| crystal | space group | system | functional | remark | mean electron mass [m_e] |
|---|---|---|---|---|---|
| Bi4As2S3 | P-3m1 | - | TM | - | 0.11 |
| ScAgO2 | P63/mmc | -0.5% biaxial strain in the (0001) plane | PBEsol | - | 0.58 |
| Al4P3As | R3m | - | OFR2 | - | 0.33 |
| Cd6MgS7 | R3m | - | PBEsol | - | 0.14 |
| PbLaLiSeTe2 | Cmcm | - | PBEsol | - | 0.50 |
| Mg2CdZnO4 | R-3m | - | LDA+U | - | 0.26 |
| Al4NP2As | P-4m2 | - | MGGAC | - | 0.30 |
| YSc4AlN6 | P-3m1 | - | r2SCAN-L | doubtful: the gap is so narrow that the bands may be inverted | 0.27 |
| Mg2Zn2Se3Te | Cm | - | PBEsol | - | 0.13 |
| LiNbOsSi | F-43m | - | mBEEF | - | 0.30 |
| BaSrCdCl6 | Imm2 | - | r2SCAN+SOC | - | 0.77 |
| YCuS2 | P3m1 | - | LDA | - | 0.61 |
| calcium selenogallate | I422 | - | HLE17 | - | 0.38 |
| Mg4Zn2S4TeSe | Cm | - | optB86b-vdW | - | 0.21 |
| Ca3SeC3 | Cmmm | - | vdW-DF-C09 | - | 0.39 |
| Sc2ZnTiO6 | R-3 | - | HSE06 | doubtful | 1.54 |
| CuSiPS | R3m | - | TASK | - | 0.34 |
| BaPb2F6 | Immm | - | AM05 | - | 0.82 |
| Na4CaSb2 | R-3m | - | r2SCAN | - | 0.13 |
| TlCdFI2 | P21/m | - | vdW-DF3-opt1 | doubtful | 0.55 |
| InGa2AlSb4 | Amm2 | - | HSE06 | doubtful | 0.05 |
| B6P2AsSb3 | P3m1 | - | mTASK | - | 0.38 |
| Bi2Cl2I3Br | P1 | - | r2SCAN+rVV10 | - | 0.63 |
| Li3AsSe3S | Cm | - | PBEsol | - | 0.89 |